Compound; Space group; System; Functional; Remark; Result
Cs4Zn3F10; Cmce; -; DFT-r2SCAN; -; "strongest infrared line 332 cm-1; strongest infrared line's intensity 316 km/mol; total infrared intensity 3100 km/mol; highest polar longitudinal frequency 477 cm-1"
KZn2(BO3)Br2; R32; -; DFT-r2SCAN; -; energy of formation -1.93 eV per atom
FeVSbO6; P4_2nm; at 600 K; r²SCAN+U; -; "median free path (heat carriers) 20 nm; median speed (heat carriers) 3.9 km/s; median lifetime (heat carriers) 3.6 ps"
ReO3-type tungsten trioxide; -; holes in the valence band; r²SCAN + spin-orbit coupling; The undoped crystal's own electrons and holes change the coefficient by 10 μV/K or more up to 10¹⁸ per cm³ at 600 K and up to 10²⁰ at 900 K, and the second set's often at heavier doping and lower temperature too. Those values, of which some even have their sign reversed, hang on the gap, and on giving electrons and holes the same relaxation time. r2SCAN usually makes a gap too narrow. HSE06 gives these bands a gap of 1.51 eV; "Seebeck coefficient at 600 K (doping 1e+18 per cm³) 575 μV/K; Seebeck coefficient at 600 K (doping 1e+19 per cm³) 625 μV/K; Seebeck coefficient at 600 K (doping 1e+20 per cm³) 429 μV/K; Seebeck coefficient at 600 K (doping 1e+21 per cm³) 232 μV/K"